## the reaction NO* → N* + O* on Al-terminated θ-CuAl2(001)
rev-vdW-DF2 results
remark: this method missed its lab check; the saddle has no imaginary mode on a rigid slab; the surface itself rearranges
reaction barrier measured from the adsorbed reactant: 0.15 eV